rhombohedral Ga2Al2BP5 [R3m] by PET-OMAD-S (machine-learned potential) -> volume 18.5 Å³/atom
CdGaAlSTe2Se [P1] by PBEsol -> volume 27.7 Å³/atom